## (101̄)-oriented monoclinic Pt₃Si surface
r2SCAN results
surface energy: 1.6 J/m²

## (001)-oriented tetragonal Dy₃Ni₂B₂N₃ surface (I4/mmm, #139), spin polarisation off
r2SCAN results
surface energy: 1.2 J/m²

## (211)-oriented orthorhombic Ti₂VO₄ surface (Fdd2, #43)
r²SCAN+U results
remark: may be polar
surface energy: 1.6 J/m²

## (112̄2)-oriented hexagonal Tb₅NiPb₃ surface (P6₃/mcm, #193), spin polarisation off
r2SCAN results
surface energy: 1.0 J/m²